Computed values

crystal & space group & system & method & remark & result \\
\hline
ordered Sc0.5Al0.5N & P4/mmm, #123 & (110) face, 4.3 Å slab & r2SCAN & doubtful: it includes the strain energy of another functional's geometry & surface energy 1.17 J/m² \\
Ta2Se3S2 & C2/m, #12 & - & LDA & doubtful: it includes the strain energy of another functional's geometry & formation energy -0.74 eV per atom \\
InSb & - & (110) film, about 9 Å thick, with As for the outermost Sb & r2SCAN & - & electron affinity 4.18 eV \\
TaW2Mo2N5 & P-6m2, #187 & vanadium on the W site, 1/8 substitution & PBE & - & lattice constant a 2.886 Å; lattice constant c 14.32 Å; mean distance from the doped site to its 6 nearest neighbours 2.159 Å; change in volume per atom -0.785 % \\
ordered Hf0.75Zr0.25SeTe0.75S0.25 & - & sheet & PET-OMAD-S (machine-learned potential) & doubtful: the cell and its end members may not have kept one structure & energy of mixing from Hf4Se4Te3S and Zr4Se4Te3S as such sheets -0.974 meV/atom \\
TaMoS2Se2 & P-6m2, #187 & Cl on the S site, 1/8 substitution & rev-vdW-DF2 & - & density of states within about 0.4 eV of the Fermi level 0.343 states/eV per atom \\
Hf2ZrS4Te2 & C2/m, #12 & - & r2SCAN & doubtful & mean electron effective mass 0.66 electron masses \\
NiFe & C2/m, #12 & (100) face, 16.5 Å slab & revPBE & - & net magnetic moment 1.66 μB per atom \\
BaMn2P2 & I4/mmm & (101) surface, 7.2 Å film & PBE & - & net magnetic moment 0.88 μB per atom \\
MoTaS3Se & P3m1, #156 & As on the Se site, 1/4 substitution & r²SCAN+rVV10 & doubtful: it includes the strain energy of another functional's geometry & substitution energy 1.66 eV \\
ordered SnS1.5Se0.5 & Cm, #8 & sheet, layer number N = 1 & LDA & - & hole mass (harmonic mean over directions) 0.442 m_e \\
B33 ZrNi & Cmcm, #63 & (001) face, 10.2 Å slab & SCAN & - & density of states within about 0.2 eV of the Fermi level 0.772 states/eV per atom \\